Computed values

NiNb (space group #123), at the lattice parameters of NbPd; LAK; net magnetic moment 0.26 μB/atom
InAuZr (space group #216); HSEsol; calculated band gap 0.67 eV
SrBaSbBr (space group #160); r²SCAN; formation energy -1.80 eV/atom
Ni₂PdSc₃ (space group #123); r²SCAN; lattice constant a 3.184 Å; lattice constant c 9.670 Å; density 6.074 g/cm³; mean distance to the nearest neighbour 2.747 Å